[DFT-r2SCAN] amorphous oxide with a metal composition of In:Ga:Zn = 1:1:2, Ga atom (neighbours O at 1.82, 1.85 and 1.86 Å; nearest metal Ga at 3.04 Å; 1.89 Å from the defect) with the most spin in its sphere at an O vacancy holding one H (charge 0; as H on metal; the missing O was bonded to 2 Ga and 1 Zn; nearest metals Ga at 1.9 Å, Zn at 2.5 Å, Ga at 2.7 Å, Zn at 3.1 Å and Zn at 3.2 Å) (remark: a learned potential made the glass; this form is never the stable one in HSE06): atomic s spin population ρs in the PAW sphere = 0.108 electrons, p contribution to the atom's net spin in its projector augmented-wave (PAW) sphere = 0.115 electrons, d-projected spin population within the atomic PAW sphere = 0.004 electrons